Al(CH3CH(CH2)CH3)3I adsorbed on Al-terminated D023-ZrAl3(110) by rev-vdW-DF2 (remark: this method missed its lab check; an adsorbate has partly split) -> formation energy relative to Al(s), CH4(g), HI(g) and H2(g) 4.82 eV
Zn-decorated Σ9 (221)[1-10] symmetric tilt grain boundary in fcc Rh, substituting for Rh, 4.62 solute atoms per nm² by r2SCAN + Landauer transport (remark: this method missed its lab check on pure metals' clean boundaries; may not be converged) -> change in specific resistance relative to the clean grain boundary 0.177 fΩ m², area-specific resistance 0.581 fΩ m², mean electron reflectance 56.7 %, ballistic Landauer conductance per unit area 0.9767 ×10¹⁵ S/m²